We ran DFT-HSE06 on CaRuCdH6 (F-43m) and found that its calculated minimum direct band gap is 4.12 eV.

We ran DFT-HSE06 on MgPoO3 (R-3) and found that its calculated minimum direct band gap is 3.26 eV.

We ran DFT-HSE06 on LiLaO2 (P21/c) and found that its calculated minimum direct band gap is 5.47 eV.

When Cu3PS4 (P63mc) is calculated with DFT-HSE06, the calculated minimum direct band gap is 1.29 eV.